Calculated properties

* Al2Au4Sr3 (C2/m), (010) facet, 6.9 Å thick layer: HSE06 hybrid DFT work function φ 2.98 eV
* V8Ta3Ti (P3m1), neutral tantalum vacancy (Vac_Ta) (next to 4 Ta and 12 V), calculated in a cell of 36 atoms: r2SCAN+rVV10 density of states N(E) averaged over approximately EF ± 0.4 eV 1.192 states/eV per atom
* AuLa2P2O (C2/m), (110) facet, 8.0 Å thick layer: r2SCAN meta-GGA ionization potential 3.05 eV
* ordered Ga0.5Al0.5As (P-3m1), (11-20) facet, 9.4 Å thick layer: HSE06 hybrid DFT (remark: doubtful: it includes the strain energy of another functional's geometry) surface energy 0.49 J/m²
* Y2La2Ge2O (I4/mmm), chlorine atom occupying an oxygen lattice site (Cl_O), site fraction 1/5: DFT (PBEsol) (remark: doubtful: the average over energy may be far from the value at the Fermi level itself, and can even change the other way) density of states N(E) averaged over approximately EF ± 0.4 eV 0.764 states/eV per atom
* Cr3Ir (Pm-3n), Cd substituting for Ir, 1 in 8: DFT (PBEsol) density of states N(E) averaged over approximately EF ± 0.4 eV 1.308 states/eV per atom
* CaV2Ga4 (I4/mmm), neutral V vacancy, 28-atom cell: PBEsol+DMFT largest long-lived d-shell local moment in the paramagnetic state 1.554 μ_B, maximum equal-time d-shell moment 2.424 μ_B
* GaSF, germanium atom occupying a gallium lattice site (Ge_Ga) in a sheet, site fraction 1/12: DFT (PBEsol) electron affinity 5.84 eV
* L12 PtNi3 (Pm-3m): HSE06 hybrid DFT magnetization M 0.71 μB/atom [measured: saturation moment per atom 0.38 μB (Cu3Au type (L1_2), ordered, annealed, ordered; extrapolated to 0 K)]
* CrCaF5 (C2/c), yttrium atom occupying a calcium lattice site (Y_Ca), site fraction 1/4: r2SCAN meta-GGA lattice parameter along the a axis 8.993 Å, lattice parameter b 6.437 Å, c-axis lattice parameter 7.659 Å, average of the 7 shortest interatomic distances from the doping site 2.245 Å, ΔV/V (per-atom volumes) 1.592 %
* Al3Ag3Co2 (Cm): r2SCAN meta-GGA calculated energy band gap 0.00 eV
* InBiSe3 (Pnma), (100) facet, 9.8 Å thick layer: HISS calculated direct gap Eg,dir 1.775 eV
* Cu2SrO3 (Pmmn): r2SCAN meta-GGA lattice parameter along the a axis 3.927 Å, lattice parameter b 11.48 Å, c-axis lattice parameter 3.512 Å
* Mo2STe3 (Pmn21), sheet, 1 layer: r2SCAN+rVV10 (remark: doubtful) electron affinity 3.73 eV
* Pb4SnSeTe4 (R-3m): r2SCAN meta-GGA lattice parameter along the a axis 4.546 Å, c-axis lattice parameter 55.70 Å
* IrTaO4 (C2/m): PET-OMat-S+D3(BJ) (machine-learned potential) average volume per atom 13.4 Å3/atom
* Mo2FeKO8 (P-3), neutral iron-on-molybdenum antisite defect (Fe_Mo), calculated in a cell of 36 atoms: SCAN+rVV10 net μ_spin per cell 17 μ_B, maximum local spin moment 4.128 μ_B
* Y4PtGa12 (Im-3m), Al substituting for Ga (9-fold site), 1 in 24: r2SCAN meta-GGA lattice parameter along the a axis 8.574 Å, average of the 9 shortest interatomic distances from the doping site 2.873 Å, ΔV/V (per-atom volumes) 0.067 %
* SnO2 (stannic oxide), indium atom occupying a tin lattice site (In_Sn) in a sheet, site fraction 1/12: SevenNet-0 (machine-learned potential) substitution energy E_sub 0.69 eV
* PtZr2Ge2 (P4/mbm), (100) facet, 9.8 Å thick layer: optB88-vdW work function φ 3.72 eV
* GaCoFe (I4mm), (100) facet, 5.7 Å thick layer: HSE12s (remark: doubtful: it includes the strain energy of another functional's geometry) surface energy 1.58 J/m²
* Pd3Ni (C2/m), Fe substituting for Ni, 1 in 8: PET-OMat-S (machine-learned potential) substitution energy E_sub -0.59 eV
* CrMo2WN4 (P-6m2), oxygen atom occupying a nitrogen lattice site (O_N) (next to 3 Mo and 3 W), site fraction 1/16: r2SCAN+rVV10 density of states N(E) averaged over approximately EF ± 0.4 eV 0.549 states/eV per atom
* LiNbO3-type lithium tantalate, sodium atom occupying a lithium lattice site (Na_Li), site fraction 1/8: PET-OMat-S+D3(BJ) (machine-learned potential) substitution energy E_sub 0.76 eV